First-principles data

r2SCAN with HSE06 band edges run on TiZrPb2O6 [R3m, No. 160], Au_i (remark: a lower state may be missing; such peaks were too low in GaN) finished: E_em (radiative e⁻ capture, initial charge +3) = 0.98 eV
r2SCAN with HSE06 band edges run on Al3InP4 [P-43m, No. 215], O_P, atomically ordered alloy (remark: such peaks were too low in GaN; this method missed its lab check on levels) finished: PL band maximum ħω_max for radiative capture of a VBM hole in charge state -1 = 0.80 eV
r2SCAN with HSE06 band edges run on CuAu-ordered AlGaAs2 [P-4m2, No. 115], Rh_Al, atomically ordered alloy (remark: such peaks were too low in GaN) finished: PL band maximum ħω_max for radiative capture of a VBM hole in charge state -1 = 0.85 eV